DFT results

At the r²SCAN level, the fluorine–vacancy complex (F_C–V_C) in 4H-silicon carbide (both defects at cubic (k) sites of the C sublattice, net magnetic moment 1 μB when the charge is 0 and 0 μB when it is -1) shows a configuration coordinate displacement ΔQ for the 0/-1 transition of 4.83 amu^½ Å and a max. atomic displacement, 0/-1 of 0.80 angstrom.
According to DD-r2SCAN, the phosphorus–phosphorus complex (P_Si–P_Si) in low quartz (silica) (total magnetic moment 0 μB for q = +2 and 1 μB for q = +1) (remark: one charge is never the lowest (negative U); the pair isn't bound at some charges) has a configuration coordinate displacement ΔQ for the +2/+1 transition of 5.62 amu^½ Å and a max. atomic displacement, +2/+1 of 0.63 angstrom.